First-principles data

Ba4Mg3Ag (P4/mmm), (110) surface, 14.8 Å film | MACE-MPA-0 (machine-learned potential) | specific surface energy: 0.34 J m-2
VYO$_3$ (Pnma, No. 62), (001)-oriented surface, 10.4 Å film | PBEsol | electronic DOS in a window of about ±0.2 eV centered on the Fermi energy: 0.456 states/eV per atom | electron spin polarization in an energy window around E$_F$: 99.90 % | maximum site-projected spin moment: 1.528 μ_B
Zr2TiN2 (C2/m), (100) surface, 9.2 Å film | r2SCAN+D3(BJ) | specific surface energy: 3.19 J m-2
Nb$_2$Ta$_6$Ti (P-3m1, No. 164), (11-20)-oriented surface, 9.2 Å film | r2SCAN | mean nearest-neighbour distance: 2.745 Å | vertical distance between the film's topmost and bottommost nuclei: 6.829 Å | minimum nearest-neighbour distance: 2.714 Å
Fe$_5$Si (P-3m1, No. 164), (10-10)-oriented surface, 13.6 Å film | r2SCAN (remark: doubtful: it includes the strain energy of another functional's geometry) | specific surface energy: 2.52 J m-2
RhTa (Pmma, No. 51), Ti on the Ta site (Ti$_\text{Ta}$) (site 1 of 2), 1 in 12 | SOGGA (remark: doubtful: it includes the strain energy of another functional's geometry) | energy of substitution: -0.37 eV
AlZnPdRh (P4mm, No. 99), (110)-oriented surface, 10.7 Å film | BLYP | electronic DOS in a window of about ±0.2 eV centered on the Fermi energy: 0.331 states/eV per atom
ordered MoBr$_{3.5}$Cl$_{0.5}$ (Cm, No. 8) | HSE06 (remark: doubtful: it includes the strain energy of another functional's geometry) | energy relative to the composition-weighted average of MoBr$_4$ and MoCl$_4$ in their C2/m forms: -3.843 meV atom⁻¹
InB4N4P (R3m), As substituting for P, 25% As | MGGAC | electronic DOS in a window of about ±0.4 eV centered on the Fermi energy: 0.125 states/eV per atom
SnGa$_2$Mn$_2$, film, in (0001) orientation,, about 15 Å thick (on the ordered crystal's own axes), with Pb for the outermost Ga | vdW-DF2 | work function: 4.42 eV
Mn1 O4 W1 (Cmcm, No. 63), neutral oxygen vacancy defect (VO) (3-fold site), 36 atoms per supercell, pure elements as reference | r2SCAN+rVV10 (remark: not the ground state) | E$_f$: 5.67 eV
AlGaNP (Pmn2$_1$, No. 31), neutral interstitial N (N$_\text{i}$), 32-atom cell | MS-B86bl (remark: doubtful) | total spin magnetic moment of the cell: 1 μ_B | maximum site-projected spin moment: 0.264 μ_B
Ni$_4$Ru$_5$CoRh$_2$ (Cm, No. 8) | SOGGA | computed bandgap: 0.00 eV
LaSbP$_2$ (Cm, No. 8), (010)-oriented surface, 4.0 Å film | HSE06 (remark: doubtful: the cells may differ in a second way, such as a distortion that only some of them made, so their differences needn't come from the stated change) | computed bandgap: 0.98 eV
PtNiTi$_2$Ge$_2$ (P-4m2, No. 115) | r2SCAN | elastic Debye temperature θ$_D$: 400.2 K
AlGa$_5$Sb$_6$ (Pmm2, No. 25), Sn on the Ga site (Sn$_\text{Ga}$) (site 2 of 3), 1 in 10 | HSE06 | computed largest E$_g$ near the Fermi energy: 0.547 eV | computed energy gap between occupied and unoccupied states: 0.000 eV
ZrHf$_6$N$_7$ (C2/m, No. 12), neutral Zr-on-Hf antisite (Zr$_\text{Hf}$) (site 3 of 3), 42-atom cell | TM | electronic DOS in a window of about ±0.4 eV centered on the Fermi energy: 0.312 states/eV per atom
Ga$_2$PtRhTi$_2$ (P-6m2, No. 187) | PET-OMat-S (machine-learned potential) | ΔE$_f$: -0.76 eV atom⁻¹
InSrB$_2$O$_6$ (R-3, No. 148), Sn on the In site (Sn$_\text{In}$), 1 in 4 | vdW-DF-C09 (remark: doubtful: it includes the strain energy of another functional's geometry) | energy of substitution: -1.78 eV
PbGe$_4$Se$_2$Te$_3$ (Cm, No. 8) | r2SCAN | unit cell dimension a: 7.779 Å | unit-cell parameter b: 4.160 Å | c: 17.18 Å | volumetric mass density: 6.241 g/cm^3 | mean nearest-neighbour distance: 2.746 Å | average distance between Se and its 3 nearest neighbours: 2.701 Å
Hf$_5$Te$_4$ (I4/m, No. 87), S on the Te site (S$_\text{Te}$), 1 in 12 | r2SCAN | energy of substitution: -0.96 eV
Sc4Ir2Pt (R-3m) | PET-MAD-S 1.6 (machine-learned potential) | C$_{44}$: 60.70 GPa | Poisson's ratio from the Hill-averaged bulk and shear moduli: 0.324 | longitudinal acoustic velocity (polycrystalline average): 4.418 km s⁻¹ | transverse sound velocity v$_t$ of the polycrystalline aggregate: 2.255 km s⁻¹ | elastic Debye temperature θ$_D$: 282.8 K
ordered GeS$_{0.125}$Se$_{0.25}$Te$_{0.625}$ (P1, No. 1), neutral Te vacancy (V$_\text{Te}$) (site 3 of 5), 48-atom cell | HSE12 (remark: doubtful) | computed largest E$_g$ near the Fermi energy: 0.466 eV | computed energy gap between occupied and unoccupied states: 0.466 eV
Co$_2$Sc$_5$ (C2/c, No. 15), (001)-oriented surface, 15.8 Å film | r2SCAN+rVV10 (remark: doubtful: it includes the strain energy of another functional's geometry) | specific surface energy: 1.63 J m-2
CsTlO2 (R-3m), (11-20) surface, 7.1 Å film | HSE06 | CBM depth below vacuum: 1.94 eV
La$_4$SbSe$_2$S (Imma, No. 74) | r2SCAN | electronic DOS in a window of about ±0.4 eV centered on the Fermi energy: 0.519 states/eV per atom
orthorhombic perovskite TiBaO$_3$, Mg on the Ti site (Mg$_\text{Ti}$), 1 in 8 | r2SCAN (remark: doubtful) | energy of substitution: 6.30 eV
Ga2AlN2P (Imm2), (100) surface, 10.2 Å film | LDA | ionization potential (IP): 5.65 eV
Al$_6$Fe (Cmcm, No. 63), As on the Fe site (As$_\text{Fe}$), 1 in 4 | PBEsol | energy of substitution: 2.88 eV
IrTiSr (P4/nmm, No. 129), vanadium on the Ti site, 1 in 8 | OFR2 | electronic DOS in a window of about ±0.4 eV centered on the Fermi energy: 0.917 states/eV per atom
Cu$_4$MnSc$_5$ (P4/mmm, No. 123), (110)-oriented surface, 9.0 Å film | PBEsol | electronic DOS in a window of about ±0.2 eV centered on the Fermi energy: 0.959 states/eV per atom | electron spin polarization in an energy window around E$_F$: -10.68 % | maximum site-projected spin moment: 2.702 μ_B
ordered W$_{0.25}$Mo$_{0.75}$STe (P-6m2, No. 187), Se on the S site (Se$_\text{S}$) (next to 3 Mo), 1 in 16 | rVV10 | computed energy gap between occupied and unoccupied states: 0.000 eV